* clean platinum (111) surface, reaction Ru(acac)2(CO)2 → Ru(acac)2(CO)* + CO* (Ru(acac)2(CO)2 = bis(acetylacetonato)dicarbonylruthenium), 1.67 nm² periodic slab, gas held at 10 Pa: transition-state theory on optB88-vdW//r2SCAN+rVV10 (remark: r2SCAN+rVV10 missed its lab check on sticking probabilities; the adsorbed molecule has a nearly broken bond; with estimated vibrations) common logarithm of the forward reaction rate coefficient (per second, from the adsorbed state) at 250 °C 4.1
* pristine amorphous HfO2, reaction Ru(tmm)(CO)3 → Ru(tmm)(CO)2* + CO (Ru(tmm)(CO)3 = tricarbonyl(trimethylenemethane)ruthenium) at a full inhibitor layer of aniline (bound by aniline → C6H6N* + H*; 1.7 per nm²), less one molecule per cell,, simulation cell cross-section 1.19 nm²: rev-vdW-DF2//r2SCAN+rVV10 (remark: not checked against measurements; one patch of a glass that a learned potential made; the reference layer relaxed to a lower form) apparent activation energy relative to the separated reactants 0.61 eV, ETS − EIS, with the adsorbed state as initial state (IS) 1.46 eV, change in transition-state energy due to the inhibitor (inhibited − uninhibited, most favorable site on each) 0.18 eV, ΔEr for forming the adsorbed products from the non-interacting reactants 0.22 eV, E(separated products) − E(separated reactants) 0.62 eV
* clean tungsten (110) surface, reaction Mo(NMe2)4 → C8H23MoN4* + H* (by C-H scission; Mo(NMe2)4 = tetrakis(dimethylamido)molybdenum) at a full inhibitor layer of aniline (bound by aniline → C6H6N* + ½ H2; 2.7 per nm²), less one molecule per cell,, 1.48 nm² periodic slab, gas held at 10 Pa: transition-state theory on optB88-vdW//r2SCAN+rVV10 (remark: not checked against measurements; an unconfirmed saddle; with estimated vibrations) log10 of the reverse rate constant in s⁻¹ at 250 °C 0.6, log10 of the reaction probability at 250 °C -6.7
* clean copper (111) surface, reaction Ru(tmm)(CO)3 → Ru(CO)3* + tmm* (Ru(tmm)(CO)3 = tricarbonyl(trimethylenemethane)ruthenium) at a full inhibitor layer of 1,3-diisopropylimidazol-2-ylidene (bound by IiPr → IiPr*; 1.3 per nm²), 1.48 nm² periodic slab, gas held at 10 Pa: transition-state theory on optB88-vdW//r2SCAN+rVV10 (remark: not checked against measurements; from a constrained structure, not a true saddle; the top may be a constrained point on the way into the layer; with estimated vibrations) Arrhenius Ea of the reaction from the adsorbed state at 250 °C 1.51 eV, common logarithm of the forward reaction rate coefficient (per second, from the adsorbed state) at 250 °C -2.5, log10 of the reverse rate constant in s⁻¹ at 250 °C 0.9, log10 of the reaction probability at 250 °C -15.8